| Compound | Symmetry | Functional | Formation energy [eV per atom] |
|---|---|---|---|
| MgGeAl2In2O8 | Cm, no. 8 | PBEsol | -2.13 |